Calculated properties

Crystal; Case; Functional; net unpaired spin inside the atomic Voronoi polyhedron [electrons]
baddeleyite-type hafnium(IV) oxide; substitutional Si on the Hf site complexed with substitutional W on the Hf site, charge +1, spin 1/2, about C1 symmetry, nucleus: Hf with 7 O at 2.06 to 2.28 Å, 3.43 Å from the atom with the most spin; r2SCAN on HSE06 geometries; 0.007